crystal & symmetry & system & theory & remark & result \\
\hline
NiPd & P3m1 & - & SevenNet-l3i5 (machine-learned potential) & - & C11 257.2 GPa; C12 132.8 GPa; C13 51.93 GPa; C33 140.6 GPa; C44 -46.38 GPa \\
Ga2SeSTe & Cc & - & r²SCAN & - & median optical excitation energy 5.384 eV \\
Co$_3$Cu & - & (11-20) film, about 7 Å thick ({110} on the underlying cubic axes) & BEEF-vdW & - & density of states within about 0.2 eV of the Fermi energy 1.007 states/eV per atom; spin polarization P close to the Fermi level -69.91 %; maximum spin magnetic moment on a single atom 1.805 μ_B \\
Mg4Au2Sn & R-3m & neutral Mg-on-Au antisite, 28-atom cell, from the pure elements & r²SCAN+SOC & - & energy of formation 1.71 eV \\
AlAs$_4$Ga$_6$P$_3$ & Cm & $\mathrm{Ti_{Ga}}$ (site 3 of 6), 1 in 18 & GGA-PBEsol & - & substitution energy E$_{sub}$ 0.71 eV \\
CaLa2Pd3 & P4/mmm & Sr substituting for La, 1 in 8 & r²SCAN & - & unit cell dimension a 3.611 Å; cell length c 10.94 Å; average distance from the dopant site to its 14 nearest neighbors 3.412 Å; per-atom volume change ΔV/V$_0$ 0.035 % \\
ordered HfS$_{0.5}$Se$_{1.5}$ & Pmn2$_1$ & - & GLLB-SC & - & electron effective mass 0.57 m₀ \\
CGe$_6$Si & R3m & neutral $\mathrm{V_{Si}}$, 32-atom cell, from the pure elements & HSE & doubtful: it includes the strain energy of another functional's geometry & energy of formation 3.39 eV \\
ThTlAuS3 & Cmcm & - & HSE & - & strong-absorption edge at α = 10 × 10⁴ cm⁻¹ 3.095 eV; reflectivity R(λ = 589 nm) 26.75 %; refractive index n (λ = 589 nm) 3.142; optical extinction coefficient at a wavelength of 589 nm 0.000; refractive index n (λ = 193 nm) 1.907; optical extinction coefficient at a wavelength of 193 nm 2.022 \\
Co$_4$Ir$_3$(11$\bar{2}$0) slab & R3m & 3.9 Å film & GGA-PBEsol & - & magnetic moment 0.98 μB per atom \\
S$_2$Se$_8$Sn$_4$Zr & P3m1 & neutral $\mathrm{V_{Sn}}$ (site 4 of 4), 45-atom cell & DFT-LDA & doubtful: the result may owe much to the strain of another method's geometry & calculated electronic gap between occupied and empty levels 0.000 eV \\
Ge$_3$La$_2$Rh$_4$Zn & C222 & $\mathrm{Si_{Ge}}$ (4-fold site), 1 in 9 & r²SCAN & - & density of states within about 0.4 eV of the Fermi energy 0.574 states/eV per atom \\
CdHg$_4$S$_2$Se$_3$ & P1 & - & Stillinger-Weber (force field) & - & G$_{Hill}$ 23.18 GPa; Young's modulus (Voigt–Reuss–Hill average) 61.32 GPa; maximum zone-centre vibrational frequency of the computational cell 341.9 cm-1; enthalpy of mixing ΔH$_{mix}$ from the I$\bar{4}$ end members CdHg$_4$Se$_5$ and CdHg$_4$S$_5$ 1.635 meV/atom; Poisson's ratio (Voigt–Reuss–Hill average) 0.323; longitudinal sound speed in the polycrystalline material 3.430 km/s \\
LaMgSn & P6$_3$/mmc & neutral $\mathrm{Mg_{Sn}}$, 36-atom cell, from the pure elements & r²SCAN & - & energy of formation 1.80 eV \\
GdPtSi(110) slab & I4$_1$md & 5.8 Å film & HISS & doubtful: it includes the strain energy of another functional's geometry & surface energy σ 1.45 J/m² \\
Ta$_5$W$_3$ & P4/mmm & neutral $\mathrm{V_{Ta}}$ (site 1 of 3), 32-atom cell & r²SCAN & - & density of states within about 0.4 eV of the Fermi energy 0.933 states/eV per atom \\
Ca3ScNBiSb & C2/c & - & GGA-PBEsol & - & density of states within about 0.4 eV of the Fermi energy 0.083 states/eV per atom; enthalpy of mixing ΔH$_{mix}$ from the Immm end members Ca$_3$ScNSb$_2$ and Ca$_3$ScNBi$_2$ 1.265 meV/atom \\
RbCaCl3 & R3c & neutral Rb-on-Ca antisite, 40-atom cell & optB88-vdW & - & total spin moment per cell 0.957 μ_B; maximum spin magnetic moment on a single atom 0.101 μ_B \\
Pd12AuIn3 & P4/mmm & Pb substituting for In (site 2 of 2), 1 in 6 & r²SCAN+SOC & doubtful: it includes the strain energy of another functional's geometry & substitution energy E$_{sub}$ 0.87 eV \\
AsS$_2$ & - & neutral $\mathrm{V_{S}}$ (next to 1 S) in a sheet, 30-atom cell, S-rich & vdW-DF2 & doubtful: it includes the strain energy of another functional's geometry & energy of formation 0.30 eV \\
FeLaO$_6$SnSr & Pc & $\mathrm{Zn_{Fe}}$, 1 in 4 & AM05 & not the ground state; doubtful & calculated maximum bandgap in the neighbourhood of the Fermi energy 0.203 eV \\
As$_2$In$_2$ORb$_2$ & C2/m & $\mathrm{S_{O}}$, 1 in 4 & HSE & - & calculated maximum bandgap in the neighbourhood of the Fermi energy 1.518 eV; calculated electronic gap between occupied and empty levels 1.518 eV \\
Ca8Pd6CuAg & Fmm2 & - & SOGGA & doubtful: it includes the strain energy of another functional's geometry & enthalpy of mixing ΔH$_{mix}$ from the Pmm2 end members Ca$_4$Pd$_3$Cu and Ca$_4$Pd$_3$Ag 0.790 meV/atom \\
Ta2W5 & R-3m & - & r²SCAN & - & unit cell dimension a 4.522 Å; cell length c 19.43 Å \\